Simulation summary

Task: estimate the r2SCAN+rVV10 result for TiSi2C3 in P3m1.
Answer: formation enthalpy -0.26 eV atom⁻¹

Q: What does PBEsol give for AlAg6 in I4/mmm, No. 139?
A: The formation enthalpy is -0.04 eV atom⁻¹.

Q: What does BEEF-vdW give for ordered Hf0.5Zr0.25Ti0.25Se2 in C2/m, No. 12 (remark: doubtful: it includes the strain energy of another functional's geometry)?
A: The formation enthalpy is -1.25 eV atom⁻¹.

Q: What does r2SCAN give for W5MoNb4Ta2 in Cm, No. 8?
A: The formation enthalpy is -0.06 eV atom⁻¹.